{"formula": "wurtzite Zn0.67Mg0.33O doped with Ti (4.17% of cation sites), charge-compensated by cation vacancies (4.17% of cation sites)", "case": "stress-free, one quasi-random Zn28Mg16Ti2O48 cell, single domain", "xc": "DFT (LDA)", "remark": "not checked against measurements", "elastic constant C11 [GPa]": 190, "elastic constant C12 [GPa]": 118, "elastic constant C13 [GPa]": 100, "elastic constant C33 [GPa]": 126, "elastic constant C44 [GPa]": 43}
{"formula": "Sc- and V-codoped o-Hf0.5Zr0.5O2 (Pca2₁), Sc at 9.38% and V at 9.38% of the cation sublattice", "case": "stress-free, one quasi-random Hf13Zr13Sc3V3O64 cell, single domain, axis 1 the long one and 3 along the polarization as counted from fluorite", "xc": "r2SCAN+rVV10", "remark": "not checked against measurements", "elastic constant C11 [GPa]": 285, "elastic constant C22 [GPa]": 346, "elastic constant C33 [GPa]": 347, "elastic constant C23 [GPa]": 116, "elastic constant C13 [GPa]": 70, "elastic constant C12 [GPa]": 101}
{"formula": "polar orthorhombic Hf0.5Zr0.5O2 (Pca2₁) with N on 3.12% of anion sites, charge-compensated by vacancies on 1.56% of O sites", "case": "(111) film at +2% biaxial strain, one quasi-random Hf16Zr16O61N2 cell, single domain, axis 1 the long one and 3 along the polarization as counted from fluorite", "xc": "r2SCAN+rVV10", "remark": "not checked against measurements", "elastic constant C11 [GPa]": 317, "elastic constant C22 [GPa]": 377, "elastic constant C33 [GPa]": 384, "elastic constant C23 [GPa]": 118, "elastic constant C13 [GPa]": 86, "elastic constant C12 [GPa]": 112}
{"formula": "wurtzite Zn0.67Mg0.33O doped with Si (2.08% of cation sites), charge-compensated by cation vacancies (2.08% of cation sites)", "case": "stress-free, one quasi-random Zn30Mg16SiO48 cell, single domain", "xc": "DFT-PBEsol", "remark": "not checked against measurements", "elastic constant C11 [GPa]": 179, "elastic constant C12 [GPa]": 102, "elastic constant C13 [GPa]": 93, "elastic constant C33 [GPa]": 174, "elastic constant C44 [GPa]": 38}
{"formula": "wurtzite ZnS with Mg on 50% of the cation sites", "case": "stress-free, one quasi-random Zn24Mg24S48 cell, single domain", "xc": "r2SCAN+rVV10", "remark": "not checked against measurements", "elastic constant C11 [GPa]": 106, "elastic constant C12 [GPa]": 57, "elastic constant C13 [GPa]": 47, "elastic constant C33 [GPa]": 116, "elastic constant C44 [GPa]": 23}
{"formula": "Zn- and W-codoped o-Hf0.5Zr0.5O2 (Pca2₁), Zn at 6.25% and W at 6.25% of the cation sublattice", "case": "stress-free, one quasi-random Hf14Zr14Zn2W2O64 cell, single domain, axis 1 the long one and 3 along the polarization as counted from fluorite", "xc": "DFT-PBEsol", "remark": "not checked against measurements", "elastic constant C11 [GPa]": 331, "elastic constant C22 [GPa]": 361, "elastic constant C33 [GPa]": 356, "elastic constant C23 [GPa]": 123, "elastic constant C13 [GPa]": 102, "elastic constant C12 [GPa]": 131}
{"formula": "Hf0.5Zr0.5O2 (polar orthorhombic, Pca2_1) co-doped with Gd on 6.25% and Ge on 3.12% of cation sites, with charge-compensating vacancies on 1.56% of the O sublattice", "case": "stress-free, one quasi-random Zr15Hf14Gd2GeO63 cell, single domain, axis 1 the long one and 3 along the polarization as counted from fluorite", "xc": "DFT-PBEsol", "remark": "not checked against measurements", "elastic constant C11 [GPa]": 312, "elastic constant C22 [GPa]": 370, "elastic constant C33 [GPa]": 367, "elastic constant C23 [GPa]": 125, "elastic constant C13 [GPa]": 103, "elastic constant C12 [GPa]": 131}
{"formula": "polar orthorhombic (Pca21) ZrO2 with Tb on 12.5% of the cation sites and compensating vacancies on 3.12% of the O sites", "case": "stress-free, one quasi-random Zr28Tb4O62 cell, single domain, axis 1 the long one and 3 along the polarization as counted from fluorite", "xc": "DFT-PBEsol", "remark": "not checked against measurements; a more distorted form of the stress-free polar phase is lower", "elastic constant C11 [GPa]": 326, "elastic constant C22 [GPa]": 349, "elastic constant C33 [GPa]": 361, "elastic constant C23 [GPa]": 131, "elastic constant C13 [GPa]": 119, "elastic constant C12 [GPa]": 140}
{"formula": "wurtzite ZnO doped with Zr (2.08% of cation sites), charge-compensated by cation vacancies (2.08% of cation sites)", "case": "stress-free, one quasi-random Zn46ZrO48 cell, single domain", "xc": "DFT-PBEsol", "remark": "not checked against measurements", "elastic constant C11 [GPa]": 190, "elastic constant C12 [GPa]": 117, "elastic constant C13 [GPa]": 100, "elastic constant C33 [GPa]": 194, "elastic constant C44 [GPa]": 36}
{"formula": "Y- and W-codoped o-HfO2 (Pca2₁), Y at 12.5% and W at 6.25% of the cation sublattice", "case": "stress-free, one quasi-random Hf26Y4W2O64 cell, single domain, axis 1 the long one and 3 along the polarization as counted from fluorite", "xc": "DFT-r2SCAN", "remark": "not checked against measurements", "elastic constant C11 [GPa]": 302, "elastic constant C22 [GPa]": 368, "elastic constant C33 [GPa]": 371, "elastic constant C23 [GPa]": 120, "elastic constant C13 [GPa]": 87, "elastic constant C12 [GPa]": 114}
{"formula": "Sr- and Ta-codoped o-HfO2 (Pca2₁), Sr at 3.12% and Ta at 6.25% of the cation sublattice", "case": "stress-free, one quasi-random Hf29Ta2SrO64 cell, single domain, axis 1 the long one and 3 along the polarization as counted from fluorite", "xc": "DFT-r2SCAN", "remark": "not checked against measurements", "elastic constant C11 [GPa]": 363, "elastic constant C22 [GPa]": 402, "elastic constant C33 [GPa]": 391, "elastic constant C23 [GPa]": 131, "elastic constant C13 [GPa]": 106, "elastic constant C12 [GPa]": 141}
{"formula": "polar Pca2₁ phase of Hf0.5Zr0.5O2 with 18.8 cat.% Ho and compensating vacancies on 4.69% of O sites", "case": "stress-free, one quasi-random Hf13Zr13Ho6O61 cell, single domain, axis 1 the long one and 3 along the polarization as counted from fluorite", "xc": "DFT-PBEsol", "remark": "not checked against measurements; the polar phase is strongly distorted; a more distorted form of the stress-free polar phase is lower", "elastic constant C11 [GPa]": 300, "elastic constant C22 [GPa]": 372, "elastic constant C33 [GPa]": 355, "elastic constant C23 [GPa]": 129, "elastic constant C13 [GPa]": 95, "elastic constant C12 [GPa]": 130}
{"formula": "La/F co-substituted polar orthorhombic HfO2, La at 12.5% of the cation sublattice and F at 6.25% of the anion sublattice", "case": "stress-free, one quasi-random Hf28La4O60F4 cell, single domain, axis 1 the long one and 3 along the polarization as counted from fluorite", "xc": "DFT-r2SCAN", "remark": "not checked against measurements", "elastic constant C11 [GPa]": 318, "elastic constant C22 [GPa]": 353, "elastic constant C33 [GPa]": 366, "elastic constant C23 [GPa]": 135, "elastic constant C13 [GPa]": 110, "elastic constant C12 [GPa]": 127}
{"formula": "polar orthorhombic (Pca21) Hf0.5Zr0.5O2 with Sc on 6.25% of the cation sites and P on 6.25% of the cation sites", "case": "stress-free, one quasi-random Hf14Zr14Sc2P2O64 cell, single domain, axis 1 the long one and 3 along the polarization as counted from fluorite", "xc": "r2SCAN+rVV10", "remark": "not checked against measurements; linear only in small strains", "elastic constant C11 [GPa]": 342, "elastic constant C22 [GPa]": 351, "elastic constant C33 [GPa]": 345, "elastic constant C23 [GPa]": 134, "elastic constant C13 [GPa]": 109, "elastic constant C12 [GPa]": 139}
{"formula": "polar orthorhombic (Pca21) Hf0.5Zr0.5O2 with Gd on 12.5% of the cation sites, Si on 6.25% of the cation sites and compensating vacancies on 3.12% of the O sites", "case": "stress-free, one quasi-random Hf13Zr13Gd4Si2O62 cell, single domain, axis 1 the long one and 3 along the polarization as counted from fluorite", "xc": "DFT-r2SCAN", "remark": "not checked against measurements; a more distorted form of the stress-free polar phase is lower", "elastic constant C11 [GPa]": 279, "elastic constant C22 [GPa]": 349, "elastic constant C33 [GPa]": 333, "elastic constant C23 [GPa]": 109, "elastic constant C13 [GPa]": 83, "elastic constant C12 [GPa]": 108}
{"formula": "Al/F co-substituted polar orthorhombic Hf0.5Zr0.5O2, Al at 6.25% of the cation sublattice and F at 3.12% of the anion sublattice", "case": "stress-free, one quasi-random Hf15Zr15Al2O62F2 cell, single domain, axis 1 the long one and 3 along the polarization as counted from fluorite", "xc": "r2SCAN+rVV10", "remark": "not checked against measurements", "elastic constant C11 [GPa]": 339, "elastic constant C22 [GPa]": 390, "elastic constant C33 [GPa]": 388, "elastic constant C23 [GPa]": 131, "elastic constant C13 [GPa]": 98, "elastic constant C12 [GPa]": 130}
{"formula": "Ca-doped wurtzite ZnS with Ca on 33.3% of cation sites", "case": "stress-free, one quasi-random Zn32Ca16S48 cell, single domain", "xc": "r2SCAN+rVV10", "remark": "not checked against measurements", "elastic constant C11 [GPa]": 44, "elastic constant C12 [GPa]": 19, "elastic constant C13 [GPa]": 14, "elastic constant C33 [GPa]": 54, "elastic constant C44 [GPa]": 16}
{"formula": "Ca-doped wurtzite ZnS with Ca on 4.17% of cation sites", "case": "stress-free, one quasi-random Zn46Ca2S48 cell, single domain", "xc": "DFT (LDA)", "remark": "not checked against measurements", "elastic constant C11 [GPa]": 128, "elastic constant C12 [GPa]": 64, "elastic constant C13 [GPa]": 54, "elastic constant C33 [GPa]": 143, "elastic constant C44 [GPa]": 28}
{"formula": "Mg-doped wurtzite ZnS with Mg on 4.17% of cation sites", "case": "stress-free, one quasi-random Zn46Mg2S48 cell, single domain", "xc": "DFT-r2SCAN", "remark": "not checked against measurements", "elastic constant C11 [GPa]": 125, "elastic constant C12 [GPa]": 58, "elastic constant C13 [GPa]": 45, "elastic constant C33 [GPa]": 148, "elastic constant C44 [GPa]": 29}
{"formula": "magnesium- and tin-codoped wurtzite GaN, with 16.7% and 16.7% of cation sites occupied, respectively", "case": "stress-free, one quasi-random Ga32Mg8Sn8N48 cell, single domain", "xc": "r2SCAN+rVV10", "remark": "not checked against measurements", "elastic constant C11 [GPa]": 304, "elastic constant C12 [GPa]": 123, "elastic constant C13 [GPa]": 94, "elastic constant C33 [GPa]": 315, "elastic constant C44 [GPa]": 81}
{"formula": "polar orthorhombic ZrO2 (space group 29) with a cation-site Sn fraction of 6.25%", "case": "(111) film at -2% biaxial strain, one quasi-random Zr30Sn2O64 cell, single domain, axis 1 the long one and 3 along the polarization as counted from fluorite", "xc": "DFT-PBEsol", "remark": "not checked against measurements", "elastic constant C11 [GPa]": 398, "elastic constant C22 [GPa]": 381, "elastic constant C33 [GPa]": 356, "elastic constant C23 [GPa]": 129, "elastic constant C13 [GPa]": 125, "elastic constant C12 [GPa]": 169}
{"formula": "Mg- and Nb-codoped o-HfO2 (Pca2₁), Mg at 3.12% and Nb at 6.25% of the cation sublattice", "case": "stress-free, one quasi-random Hf29Nb2MgO64 cell, single domain, axis 1 the long one and 3 along the polarization as counted from fluorite", "xc": "DFT-r2SCAN", "remark": "not checked against measurements", "elastic constant C11 [GPa]": 362, "elastic constant C22 [GPa]": 405, "elastic constant C33 [GPa]": 400, "elastic constant C23 [GPa]": 128, "elastic constant C13 [GPa]": 100, "elastic constant C12 [GPa]": 136}
{"formula": "polar Pca2₁ phase of Hf0.5Zr0.5O2 with 6.25 cat.% Tb and compensating vacancies on 1.56% of O sites", "case": "stress-free, one quasi-random Hf15Zr15Tb2O63 cell, single domain, axis 1 the long one and 3 along the polarization as counted from fluorite", "xc": "DFT (LDA)", "remark": "not checked against measurements", "elastic constant C11 [GPa]": 393, "elastic constant C22 [GPa]": 387, "elastic constant C33 [GPa]": 375, "elastic constant C23 [GPa]": 132, "elastic constant C13 [GPa]": 132, "elastic constant C12 [GPa]": 165}
{"formula": "polar Pca2₁ phase of ZrO2 with 3.12 cat.% Zn and compensating vacancies on 1.56% of O sites", "case": "(001) film at +2% biaxial strain, one quasi-random Zr31ZnO63 cell, single domain, axis 1 the long one and 3 along the polarization as counted from fluorite", "xc": "DFT (LDA)", "remark": "not checked against measurements", "elastic constant C11 [GPa]": 294, "elastic constant C22 [GPa]": 356, "elastic constant C33 [GPa]": 338, "elastic constant C23 [GPa]": 114, "elastic constant C13 [GPa]": 95, "elastic constant C12 [GPa]": 99}